Q: What does r²SCAN give for ZrRuSn [P4/nmm]?
A: The ΔHf is -0.6 eV/atom.

Task: estimate the r²SCAN+U result for Na2CuFeF7 [Cc].
Answer: band-gap shift per unit pressure -13.3 meV/GPa, computed slope of Eg versus the natural logarithm of volume 0.74 eV, computed hydrostatic deformation potential of the lowest direct gap (dE/d ln V) 0.74 eV, fractional change in magnetic moment per fractional change in volume 0.01 and K 55.8 GPa

Q: What does r²SCAN give for NiRhP6 [C2/m]?
A: The P–P nearest-neighbor distance is 2.22 Å, the nearest-neighbour bond length d(Ni–P) is 2.29 Å and the nearest-neighbour bond length d(Rh–P) is 2.34 Å.

Q: What does r²SCAN give for TaVMo6 [Cmmm]?
A: The reflectance (λ = 450 nm) is 59 %, the reflectance (λ = 550 nm) is 59 %, the reflectance (λ = 633 nm) is 61 % and the reflectance (λ = 650 nm) is 62 %.

Q: What does r²SCAN give for La3Rh3Sn [Cmcm]?
A: The mean La Bader volume is 22.5 Å3, the mean Rh Bader volume is 24.1 Å3 and the mean Sn Bader volume is 25.1 Å3.

Q: What does r²SCAN give for ZnInGaO4 [Cmcm]?
A: The shear modulus G is 61.2 GPa, the E-modulus is 164 GPa, the Poisson coefficient is 0.34, the density is 6.25 g/cm^3, the K is 165 GPa and the universal anisotropy index (5G_V/GR + KV/KR − 6) is 1.3.
Experimentally, ZnInGaO4 (amorphous) has a density of 5.9 g/cm³ (film, X-ray reflectivity).

Q: What does r²SCAN+rVV10 give for FrNaPo [P4/nmm]?
A: The mean Fr Bader volume is 49.0 Å3, the mean Na Bader volume is 11.1 Å3 and the mean Po Bader volume is 68.4 Å3.

Task: estimate the r²SCAN+U result for Cs2Cu(SeO4)2 [P-1].
Answer: EFG tensor eigenvalue Vzz for Cs 7.05 ×10²¹ V/m², ηQ(Cs) 0.87, magnitude of the Cs quadrupole coupling constant 0.585 MHz, highest-frequency Cs NQR line 0.115 MHz, EFG tensor eigenvalue Vzz for Cu -9.36 ×10²¹ V/m² and ηQ(Cu) 0.07

Task: estimate the r²SCAN result for Ba6Sr2Ag [P-6m2].
Answer: net spin moment 0.0 μB/atom

Task: estimate the r²SCAN result for Sr2Ni4Ga3Si [P-4m2].
Answer: EFG tensor eigenvalue Vzz for Sr 0.04 ×10²¹ V/m², ηQ(Sr) 0.00, magnitude of the Sr quadrupole coupling constant 0.314 MHz, highest-frequency Sr NQR line 0.052 MHz, EFG tensor eigenvalue Vzz for Si -2.39 ×10²¹ V/m² and ηQ(Si) 0.00

Q: What does r²SCAN give for Mg2HfIn4 [Cmmm]?
A: The imaginary part of the interband dielectric function at 0.5 eV is 57, the imaginary part of the interband dielectric function at 0.75 eV is 54, the imaginary part of the interband dielectric function at 1 eV is 54, the imaginary part of the interband dielectric function at 1.25 eV is 38, the imaginary part of the interband dielectric function at 1.5 eV is 30 and the imaginary part of the interband dielectric function at 2 eV is 20.

Q: What does r²SCAN+U shifted to the HSE06 gap give for Bi5MnFe4O15 [P1]?
A: The long-wavelength index of refraction is 2.42, the optical permittivity ε_opt is 5.83, the real part of the complex refractive index at 589 nm is 2.53, the birefringence Δn at long wavelengths is 0.090, the Δn(589 nm) is 0.110 and the lowest photon energy with direct absorption coefficient α_dir ≥ 1 μm⁻¹ is 3.27 eV.

Q: What does r²SCAN give for SrPd [Pnma]?
A: The Pd 4d electron count per atom (filled states) is 9.7 and the occupied Pd 4d band centre relative to EF is -2.33 eV.

Task: estimate the r²SCAN result for CePt4P2 [Pnma].
Answer: Re εr at 633 nm wavelength 3.3 and imaginary relative permittivity (2nk) at 633 nm 19

Task: estimate the r²SCAN+rVV10 result for Rb2Sc2PaS6 [C2/m].
Answer: Pugh's ratio B/G 1.74, longitudinal wave speed cL 4.37 km s⁻¹, sound velocity vT (shear mode) 2.50 km s⁻¹, vm 2.77 km s⁻¹, Debye temp. 274 K and minimum lattice thermal conductivity 0.57 W m-1 K-1

Q: What does r²SCAN give for Y2Ni4Ga3 [Cmce]?
A: The width of the energy range where the principal components of Re ε differ in sign is 0.00 eV and the mean ε2 over 800–2500 nm (interband only, no Drude term) is 41.